DFT results

crystal & space group & functional & computed electronic band gap [eV] \\
\hline
Zn$_6$STe$_5$ & P3m1 & LDA & 0.47 \\